Simulation summary

At the HSE06 level, BaO4SrTh (Cmc2_1, No. 36) shows a calculated minimum vertical gap between the valence and conduction bands of 4.58 eV.
At the r²SCAN+U level, Co3Cr2F15 (C2/c, No. 15) shows a maximum on-site magnetic moment of 3.10 μ_B, a net magnetization of 0.00 T and an energy of the lowest non-ferromagnetic order relative to the ferromagnetic state of -81 meV per magnetic atom.
According to r²SCAN+rVV10, Br6Cs2Mo (I4/mmm, No. 139) has a ρ of 4.63 g cm⁻³, a formation energy ΔEcp relative to the most competing phases of -52 meV per atom and an atomisation energy per atom of 3.22 eV/atom.
According to HSE06, ordered Hg0.75Cd0.25Se (I-42m, No. 121) has a calculated band gap of 0.23 eV.
At the r2SCAN level, EuIrSn2 (Cmcm, No. 63) shows a calculated band gap of 0.00 eV.
At the r2SCAN level, CoH5Rb2 (Fmm2, No. 42) shows a formation energy from the elements of -0.08 eV/atom.
At the r²SCAN+D4 level, H6OSi2 (P2_1, No. 4) shows a magnitude of the lattice energy of 39.3 kJ mol⁻¹ and a lattice energy without dispersion correction of 16.2 kJ mol⁻¹.
According to r2SCAN, CoGe2Ni (P2_1/m, No. 11) has an atomic volume of 13.1 Å^3/atom.